First-principles data

AgZnIn2 [R-3m], +2.4% biaxial strain in the (0001) plane, other dimensions held
functional: DFT (PBEsol)
theoretical E_g: 0.0 eV

potassium trisulfide [Cmc2_1], +0.8% strain applied along the [100] axis
functional: HSE12
theoretical E_g: 2.8 eV